At the r2SCAN+rVV10 level, an unsupported monoclinic θ-Al$_2$O$_3$($\bar{2}$01) film (C2/m, 6 cation layers) (orientation referred to a 11.8 Å × 2.9 Å × 5.6 Å cell, 2×1 periodic cell, after adsorption of 2 H$_2$O per 41 Å² on each face) (remark: not checked against measurements) shows an energy above the bulk α polymorph (corundum, R$\bar{3}$c) plus free H$_2$O at 0 K of 83.8 meV per cation and a parent-phase energy relative to α-corundum (R$\bar{3}$c) of 76.9 meV per cation.